Simulation summary

r2SCAN+rVV10 run on fluorinated (-111) facet of m-HfO2 (θ_F = 18.3 nm⁻²), surface F atom (bonded to 2 Hf; 0.4 Å below the adsorbate-free surface's top heavy atom; one of 2 alike) beside intact adsorbed aniline, areal coverage of 0.76 per square nanometer (remark: the surface is metastable, as it has a lower form; a bond of the surface opens) finished: shortest bond length F-Hf = 1.98 Å, longest bond length F-Hf = 2.43 Å